Simulation summary

ZnInGaO4 [R3m], Sr on Ga's site by DD-RSH-CAM -> Sr off-site displacement, q = +1 0.33 angstrom